First-principles data

* Rb3BiF6 (R3): r²SCAN, under hydrostatic pressure bulk modulus B under hydrostatic conditions 19 GPa